Hf3SiC (Cmcm), (110) surface, 13.0 Å film by r2SCAN+SOC => density of states N(E) averaged over approximately E_F ± 0.2 eV 0.520 states/eV per atom
(001)-oriented TiTa surface (P4/nmm, #129), 12.9 Å film by HSE => density of states N(E) averaged over approximately E_F ± 0.2 eV 1.224 states/eV per atom
MnFe2Co3 (P4/mmm, #123) by r²SCAN => density of states N(E) averaged over approximately E_F ± 0.2 eV 0.185 states/eV per atom, DOS spin polarization near E_F 56.80 %, highest spin moment of any atom 3.385 μ_B
AuCuSnBi (P3m1), (11-20) surface, 8.7 Å film by DFT-LDA => density of states N(E) averaged over approximately E_F ± 0.2 eV 0.453 states/eV per atom
Mg2LaZn2Sn2, (11-20)-cut slab, about 9 Å thick (on the ordered crystal's own axes), with In for the outermost Mg by GGA-PBEsol => density of states N(E) averaged over approximately E_F ± 0.2 eV 0.336 states/eV per atom
(10-11)-oriented Nb3W2Mo2 surface (R-3m, #166), 3.8 Å film by r2SCAN+SOC => density of states N(E) averaged over approximately E_F ± 0.2 eV 1.133 states/eV per atom
BaMgAl2Si (Imm2), (100) surface, 9.0 Å film by HISS => density of states N(E) averaged over approximately E_F ± 0.2 eV 0.225 states/eV per atom
(010)-oriented La2NiGaSi2 surface (Imm2, #44), 8.4 Å film by GGA-PBEsol => density of states N(E) averaged over approximately E_F ± 0.2 eV 0.619 states/eV per atom
IrIn2O6 (Pnnm), (001) surface, 17.4 Å film by HSE => density of states N(E) averaged over approximately E_F ± 0.2 eV 0.173 states/eV per atom
(010)-oriented Ti6VRh5 surface (Cmmm, #65), 19.3 Å film by r2SCAN+SOC => density of states N(E) averaged over approximately E_F ± 0.2 eV 0.734 states/eV per atom
WRuNi2 (I-4m2) by HSE => density of states N(E) averaged over approximately E_F ± 0.2 eV 0.479 states/eV per atom, mean Fermi velocity ⟨v_F⟩ 4.864 10⁵ m/s
Sc4HfRu (P4/mmm) by MS-B86bl => density of states N(E) averaged over approximately E_F ± 0.2 eV 0.928 states/eV per atom